Ca2Sn2AsP, (110) film, about 12 Å thick, with Ba for the outermost Ca by DFT-LDA → WF 3.14 eV
Pd3Cu (space group P6_3/mmc), (10-10) slab, 9.3 Å film by HSE → WF 5.12 eV